Computed values

crystal  symmetry  method  ion-clamped dielectric constant within the independent-particle approximation (IPA)  spread of the absorption onset energy E_onset between polarisations [eV]  theoretical offset of the absorption edge above Eg [eV]
Mg2TaN3  C2/m  an independent-particle absorption spectrum (r2SCAN, shifted to HSE06's gap)  7.01  0.32  1.08